orthorhombic thallium aluminum tin telluride (TlAlSnTe$_{3}$) in Cmcm, #63, Mössbauer hyperfine parameters of 119Sn by r2SCAN+rVV10 -> tin isomer shift referenced to SnO$_{2}$ or CaSnO$_{3}$ 3.63 mm/s, quadrupole splitting (QS) at the Sn site -0.30 mm/s, V$_{zz}$(Sn) 3.62 ×10²¹ V/m², EFG asymmetry parameter η at the Sn site 0.23
Sc4O in Cmce by DFT (r2SCAN) -> C$_{44}$ 49.2 GPa, C$_{55}$ 49.5 GPa, C$_{66}$ 21.0 GPa
rhombohedral CuNi$_{2}$Fe$_{3}$(PO$_{4}$)$_{6}$ in R3, #146 by r2SCAN+U -> N(E$_{F}$) 0.37 per eV per atom
monoclinic C$_{15}$H$_{14}$N$_{2}$O$_{4}$ in C2/c, #15 by r2SCAN+rVV10 -> average volume of carbon atoms by Bader partitioning 9.2 Å³, average volume of hydrogen atoms by Bader partitioning 6.0 Å³, average volume of oxygen atoms by Bader partitioning 15.6 Å³, average volume of nitrogen atoms by Bader partitioning 15.6 Å³
trigonal calcium magnesium bismuth arsenide (CaMg$_{2}$BiAs) in P3m1, #156 by r2SCAN + SOC -> magnitude of the valence-band spin splitting 0.00 meV, spin splitting of the conduction band 0.00 meV, spin-splitting parameter α of the conduction band 0.28 eV Å
Tl3AtBr2 in Immm by r2SCAN+rVV10 -> electron density-of-states effective mass 0.71 m0, electron effective density of states (Nc) at 300 K 1.5e+19 cm⁻³, gap to the next-higher conduction band 0.97 eV, hole mass 0.38 m0, density of states effective mass of holes 0.73 m0, effective density of states for holes at T = 300 K 1.6e+19 cm⁻³
tetragonal SrAu$_{2}$Ga$_{2}$ intermetallic in I4/mmm, #139 by DFT (r2SCAN) -> Fermi-level DOS projected onto Sr 4d orbitals (per eV per Sr atom) 0.58, Fermi-level DOS projected onto Au 5d orbitals (per eV per Au atom) 0.11, Fermi-level DOS projected onto Ga 4s orbitals (per eV per Ga atom) 0.067, Fermi-level DOS projected onto Ga 4p orbitals (per eV per Ga atom) 0.58
tetragonal ZrTiInAl intermetallic in P4mm, #99 by DFT (r2SCAN) -> V/N 19.0 Å^3/atom